Simulation summary

Na-doped SnS (10^19.48 cm⁻³) grown at 300 °C with an anion share of 1 / VASP (PBEsol) (remark: an upper limit) / log10 of the compensating charge density in e/cm³ 12